DFT results

Task: estimate the HSE result for triclinic ordered SrSmGa₀.₇₅Al₀.₂₅O₄ (P-1, triclinic) (remark: 4f levels left out).
Answer: theoretical band gap 5.54 eV